initially bare Co(0001), after adsorbing 19.0 Cl per nm², removal of one surface atom as CoCl3(g), 0.63 nm² cell; RPBE//r2SCAN+rVV10 (remark: not checked against measurements; a lower structure may exist; a rebuilt layer, which a real surface needn't reach; an upper bound; its electronic state is in doubt); E_removal (easiest site found, any ligands from the surface): 0.68 eV
initially bare diamond(100), with symmetric dimers (2×1), after adsorbing 2.0 Cl per nm², removal of one surface atom as CCl2(g), 1.01 nm² cell; HSE06//r2SCAN+rVV10 (remark: not checked against measurements; an upper bound; r2SCAN+rVV10's magnetism here may be an artefact); E_removal (easiest site found, any ligands from the surface): 9.20 eV